Calculated properties

[linear response in r2SCAN] antiperovskite La3InO in Pm-3m, cubic, spin-orbit: if heavy: electron-phonon coupling strength = 0.33
[r2SCAN+DMFT at 600 K with a U on the anions] Ti4N5 in I4/m, tetragonal, double counting: following, bands: r2scan, kelvin: 600, wavelength: 5000: E_g from paramagnetic DMFT optics = 0.0 eV, reflectance at a wavelength of 5000 nm from dynamical mean-field theory = 92 %, DMFT-calculated linear absorption coefficient for 5000 nm light = 31.0 per μm, DMFT optical conductivity integrated up to 0.5 eV, normalized to the band-structure value = 92 %, solar absorptance α_s of the smooth metallic surface (DMFT) = 65.9 %, visible light transmittance of a 10 nm metal film (DMFT) = 64 %